Bi2Te2Se, nanosheet, -2% biaxial strain in its plane / PBEsol / ⟨dNN⟩ 3.021 Å / distance between the outermost atomic planes 7.364 Å / distance from bismuth to the closest atom in its first coordination shell 3.012 Å / largest Bi–ligand distance in the first coordination shell 3.057 Å
AuGaSSe, sheet / PBEsol / ⟨dNN⟩ 2.407 Å / distance between the outermost atomic planes 4.047 Å / a-axis lattice constant 3.926 Å / mean Au-site bond distance (CN = 4) 2.355 Å
Mg2Zn3S4Se (No. 160), on the lattice of Cd2Zn3S4Se / PBEsol / ⟨dNN⟩ 2.390 Å / mean Mg-site bond distance (CN = 4) 2.454 Å
ordered Hg0.5Zn0.5S (No. 156), +1% biaxial strain in the (10-10) plane, other dimensions held / PBEsol / ⟨dNN⟩ 2.394 Å / distance from mercury to the closest atom in its first coordination shell 2.527 Å / largest Hg–ligand distance in the first coordination shell 2.534 Å
Cu3GeSe4, nanosheet, on the lattice of Sn3GeSe4 / PBE / ⟨dNN⟩ 2.517 Å / distance between the outermost atomic planes 0.454 Å / mean Cu-site bond distance (CN = 4) 2.532 Å
In2GaSb3 (No. 156), +3% biaxial strain in the (0001) plane, other dimensions held / PBEsol / ⟨dNN⟩ 2.786 Å / distance from antimony to the closest atom in its first coordination shell 2.683 Å / largest Sb–ligand distance in the first coordination shell 2.857 Å
Li2PbGeS4 (No. 82), -3% biaxial strain in the (001) plane, other dimensions held / PBEsol / ⟨dNN⟩ 2.338 Å / distance from lithium to the closest atom in its first coordination shell 2.373 Å / largest Li–ligand distance in the first coordination shell 2.465 Å
ordered Hf0.5Ti0.5Se2, nanosheet, +0.75% biaxial strain in its plane / PBE / ⟨dNN⟩ 2.610 Å / distance between the outermost atomic planes 3.145 Å / distance from selenium to the closest atom in its first coordination shell 2.598 Å / largest Se–ligand distance in the first coordination shell 2.673 Å